We ran ωB97M-V/SMD//B3LYP-D4 with no outer waters on aqueous [Bi(C2H3O2)(OH)(H2O)4]⁺ (pentagonal pyramidal, singlet, ligand bound by 1 carboxyl O; ligand, in any protonation state: acetate) and found that its HOMO energy is -10.430 eV, its E_LUMO (possibly a diffuse state) is 0.617 eV, its solvation free energy (continuum model) is -358.5 kJ/mol and its dipole moment about the center of mass is 10.03 D. When Ca on Al's site next to Hf on Al's site in wurtzite AlN [P63mc] (charge -1, spin 1/2, about C1 symmetry, nucleus: Al with 4 N at 1.80 to 1.91 Å, 5.44 Å from the atom with the most spin) is calculated with PBEsol on HSE06 geometries, the ²⁷Al C_Q is -5.81 MHz and the net spin within the atom's Voronoi cell is 0.008 electrons. When HCOOH* → HCOO* + H* on Ru(0001) precovered with 2.9 PF3/nm² (simulation cell of 1.02 nm² in the surface plane) is calculated with harmonic transition-state theory on r²SCAN+rVV10//rev-vdW-DF2 (remark: the same calculation in rev-vdW-DF2 missed its lab check on clean surfaces' barriers), the decadic logarithm of the forward rate coefficient in s⁻¹ at 200 °C is 11.1, the decadic logarithm of the forward rate coefficient in s⁻¹ at 300 °C is 11.5, the decadic logarithm of the forward rate coefficient in s⁻¹ at 400 °C is 11.8 and the lg(k_rev/s⁻¹) at 300 °C, site-normalised, unit coverages is 1.4. We ran rev-vdW-DF2 on the band of the Si-C stretch of CH3 bonded to Si (one mode per cell) at the reacting site after the step SiH3CH3(g) → SiH3* + CH3* (at the two atoms of one dimer (bare Si and bare Ge)) on Si(001)-2×1 with adsorbed H on all spectator sites (lateral cell size 2.4 nm²) (remark: the product may have lower forms) and found that its harmonic frequency is 669 cm⁻¹. We ran RPBE on r²SCAN+rVV10 geometries on the CoAl(110)/wz-Ga0.67Sc0.33N(0001)/CoAl(110) stack in short circuit (8-cation-layer monodomain film, minority cations ordered in zigzag chains, sharp interfaces, CsCl-structure CoAl electrodes strained to the film lattice) (remark: the same calculation in HSE06 missed its lab check; the electrode is strained by up to 6.6%) and found that its n-type Schottky barrier with polarisation pointing away from the interface is 1.07 eV, its n-type SBH (polarization into the interface) is 1.79 eV, its hole Schottky barrier height with polarization pointing away from the interface is 2.12 eV and its p-type Schottky barrier with polarisation pointing towards the interface is 1.40 eV. When the reaction O-SnI3* + H2O → O-SnI2(OH)* + HI (co-reactant's ligand exchange; following O-H* + SnI4 → O-SnI3* + HI; the grafted Sn is bonded to one O and one OH of the surface) on hydroxylated rutile SnO2(110), with 4.7 terminal OH and 4.7 bridging OH per nm² (1.29 nm² cell) is calculated with r²SCAN+rVV10 (remark: sensitive to the slab's thickness), the shift in the cell's dipole toward the vacuum after the step and purge of any gaseous product, referenced to the pre-step surface is 0.06 e Å. When an O atom (bonded to 3 Ga at 1.82 to 1.99 Å) in amorphous Ga2O3 (a-Ga2O3) (defect-free, melt-quenched sample 5) is calculated with r2SCAN (remark: such values missed their lab check; a learned potential made the glass), the C_Q (e²qQ/h) of ¹⁷O is 5.34 MHz and the quadrupolar asymmetry is 0.38. We ran r²SCAN+rVV10 on one H2O molecule in non-crystalline Hf2Si2O5N2 (at the TS, bottleneck of one cell, d(center–nearest atom) = 1.69 Å in the unperturbed host, guest–host d_min = 1.40 Å for H···O) (remark: a learned potential made the glass; bonds of the glass change; for the intact gas, which may also react with the glass; the gas reacts beyond the saddle; a lower path may be missing) and found that its 7th highest harmonic normal-mode frequency of the gas species with the glass network fixed is 620 cm⁻¹ and its 8th highest harmonic normal-mode frequency of the gas species with the glass network fixed is 540 cm⁻¹. We ran r²SCAN + T-matrix and Boltzmann transport on a nitrogen interstitial defect (N_{i}) in zinc-blende GeSi [F-43m] (ordered model, q = +1, n_def = 1×10²⁰ cm⁻³, without phonon-carrier scattering) (remark: this method missed its lab check on dopants that give free carriers; rough, as its electronic state depends on the k-points; the real, disordered material conducts heat much less well) and found that its mean phonon-defect scattering rate at 0.5 THz (force-constant perturbation only) is 0.061 ns⁻¹, its mean phonon-defect scattering rate at 1 THz (force-constant perturbation only) is 1.7 ns⁻¹, its mean phonon-defect scattering rate at 1.5 THz (force-constant perturbation only) is 70 ns⁻¹, its mean phonon-defect scattering rate at 2 THz (force-constant perturbation only) is 38 ns⁻¹, its mean phonon-defect scattering rate at 3 THz (force-constant perturbation only) is 59 ns⁻¹ and its mean phonon-defect scattering rate at 4 THz (force-constant perturbation only) is 61 ns⁻¹. We ran rev-vdW-DF2//r²SCAN+rVV10 on the reaction Al* + 3 F* + 3 SiI4(g) → Al vacancy + AlI3(g) + 3 SiFI3(g) at a top Al atom (originally bonded to 6 F) on alpha-AlF3 (01-12), 6-fold coordinated site (lateral cell area of 1.92 nm²) (remark: r2SCAN+rVV10 missed its lab check on which materials etch) and found that its overall reaction energy per atom removed is 4.32 eV. When one Br atom on a free-standing trigonal-prismatic (1H) MoS2 monolayer with one missing S in each face at the closest possible spacing (saddle-point configuration for penetration) is calculated with HSE06-D3(BJ) on r²SCAN+rVV10 geometries (remark: bonds of the sheet break open; new bonds form within the sheet), the net spin magnetisation is 1 μ_B, the μ_anti,max (PAW sphere) is 0.30 μ_B, the largest per-atom magnetic moment, absolute size within its PAW sphere is 1.06 μ_B and the computed Γ-point energy gap E_g in a supercell with 79 sheet atoms is 0.95 eV. We ran r2SCAN on an O atom (bonded to 1 Ga and 2 Zn; 2.83 Å from the defect) at an O vacancy (charge +2; the missing O was bonded to 2 Ga and 1 Zn; nearest metals Zn at 1.9 Å, Ga at 1.9 Å, Ga at 3.0 Å, Zn at 3.3 Å and Ga at 3.5 Å) in amorphous Ga-Zn-O with Ga:Zn = 2:1 (remark: not checked against measurements; a learned potential made the glass; without the cell's charged background, about 0.2 eV higher per unit of positive charge; with the core hole its sign may differ) and found that its ΔE_B(O 1s, initial state) with respect to the pristine-film O average is -0.13 eV and its initial-state O 1s core-level binding energy shift relative to the same atom in the defect-free structure is 0.27 eV.